ReGaSi [P4/nmm], (110) surface, 9.0 Å film by r2SCAN => average nearest-neighbor distance 2.521 Å, geometric slab thickness excluding atomic radii 7.075 Å, minimum distance between any two atoms 2.440 Å
Cs<sub>2</sub>CaCdI<sub>6</sub>, slab model of the (10-10) surface, about 7 Å thick, with Cl for the outermost I by PBEsol => average nearest-neighbor distance 3.010 Å, out-of-plane distance between the outermost atoms 3.838 Å, substituent–host nearest-neighbor distance in the film 2.590 Å
Rb<sub>2</sub>NaMnF<sub>6</sub>, slab model of the (100) surface, about 12 Å thick, with Cl for the outermost F by PBEsol => average nearest-neighbor distance 2.192 Å, out-of-plane distance between the outermost atoms 12.33 Å, substituent–host nearest-neighbor distance in the film 2.197 Å
monoclinic Hf<sub>2</sub>TaSe<sub>3</sub>Te<sub>3</sub> [Cm], freestanding sheet, 1 layer by r2SCAN+D3(BJ) => average nearest-neighbor distance 2.695 Å, out-of-plane distance between the outermost atoms 3.667 Å, lattice parameter a 3.770 Å, b 19.59 Å
trigonal PdPtGe(11-20) slab [P3m1], 4.1 Å film by r2SCAN => average nearest-neighbor distance 2.436 Å, geometric slab thickness excluding atomic radii 2.837 Å, minimum distance between any two atoms 2.413 Å
Ti2FePt [P4/mmm], (110) surface, 8.1 Å film by r2SCAN => average nearest-neighbor distance 2.515 Å, geometric slab thickness excluding atomic radii 6.404 Å, minimum distance between any two atoms 2.363 Å
Rh<sub>3</sub>Ga, slab model of the (111) surface, about 13 Å thick, with Al for the outermost Ga by PBEsol => average nearest-neighbor distance 2.637 Å, out-of-plane distance between the outermost atoms 10.83 Å, substituent–host nearest-neighbor distance in the film 2.620 Å
Pd2Ni3 [R-3m], (10-11) surface, 9.0 Å film by r2SCAN => average nearest-neighbor distance 2.454 Å, geometric slab thickness excluding atomic radii 7.935 Å, minimum distance between any two atoms 2.375 Å
trigonal Pb<sub>2</sub>Sn<sub>4</sub>S<sub>3</sub>Se<sub>3</sub>(10-10) slab [P-3m1], 3.6 Å film by r2SCAN => average nearest-neighbor distance 2.620 Å, geometric slab thickness excluding atomic radii 3.105 Å, minimum distance between any two atoms 2.448 Å
rhombohedral PtNi<sub>2</sub>Si<sub>3</sub>(11-20) slab [R3m], 7.4 Å film by r2SCAN => average nearest-neighbor distance 2.282 Å, minimum distance between any two atoms 2.198 Å
YAl<sub>3</sub>O<sub>6</sub>, slab model of the (100) surface, about 10 Å thick (on the ordered crystal's own axes), with Sc for the outermost Al by PBEsol => average nearest-neighbor distance 1.847 Å, out-of-plane distance between the outermost atoms 9.240 Å, substituent–host nearest-neighbor distance in the film 1.813 Å
Cs2IrOCl5 [Cmcm], (001) surface, 8.6 Å film by HSE06 => average nearest-neighbor distance 2.482 Å, geometric slab thickness excluding atomic radii 7.582 Å, minimum distance between any two atoms 1.761 Å
monoclinic PbMn<sub>2</sub>I<sub>6</sub> [C2/m], freestanding sheet, 1 layer by HSE06+D3 => average nearest-neighbor distance 2.956 Å, out-of-plane distance between the outermost atoms 3.639 Å, lattice parameter a 4.266 Å, b 22.67 Å
K2PdS2, (100) film, about 9 Å thick, with Rb for the outermost K by PBEsol => average nearest-neighbor distance 2.597 Å, out-of-plane distance between the outermost atoms 7.905 Å, substituent–host nearest-neighbor distance in the film 3.127 Å
tetragonal NbSiSb(101) slab [P4/nmm], 6.6 Å film by r2SCAN => average nearest-neighbor distance 2.669 Å, geometric slab thickness excluding atomic radii 5.866 Å, minimum distance between any two atoms 2.473 Å
CuNb<sub>2</sub>O<sub>6</sub>, slab model of the (100) surface, about 11 Å thick (on the ordered crystal's own axes), with S for the outermost O by PBEsol => average nearest-neighbor distance 1.920 Å, out-of-plane distance between the outermost atoms 10.71 Å, substituent–host nearest-neighbor distance in the film 2.300 Å